Q: What does WC give for USbAs in P4/nmm, #129?
A: The net moment is 0.47 μB/atom.

Q: What does vdW-DF2 give for Heusler InCo2Fe?
A: The net moment is 1.28 μB/atom.

Task: estimate the TASK result for the Cu-Co-Sn compound CuCo2Sn2 in Pmma, #51 (+1.6% biaxial strain in the (100) plane).
Answer: net moment 0.41 μB/atom

Task: estimate the hybrid DFT (HSE06) result for Fe6BSi2 in P-62m (+1.5% biaxial strain in the (0001) plane).
Answer: net moment 1.62 μB/atom

Q: What does hybrid DFT (HSE06) give for A15 iron?
A: The net moment is 2.97 μB/atom.
Experiment gives Fe (bcc, Im-3m) a saturation moment per atom of 2.2 μB.

Task: estimate the DFT (LDA) result for NaCrHfTe4 in Cm.
Answer: net moment 0.43 μB/atom

Q: What does mBEEF give for zinc copper aluminum oxide (ZnCuAl4O8) in F-43m, #216 (at 2 GPa)?
A: The net moment is 0.07 μB/atom.

Q: What does DFT (r2SCAN) give for Co2CuIn2 in I4/mmm?
A: The net moment is 0.69 μB/atom.

Q: What does DFT-PBEsol give for the Co-Pd compound CoPd2 in Cmcm, #63 (spins 90° spiral)?
A: The net moment is 0.00 μB/atom.

Q: What does DFT-PBEsol give for indium chromium oxide (InCrO2) in C2/m, #12 (-1.5% biaxial strain in the (010) plane)?
A: The net moment is 0.00 μB/atom.

Task: estimate the TM result for the Ru-Co-Ni compound RuCo4Ni5 in P3m1, #156.
Answer: net moment 0.94 μB/atom

Task: estimate the hybrid DFT (HSE06) result for Ru4NiRh3Co6 in Pm.
Answer: net moment 1.15 μB/atom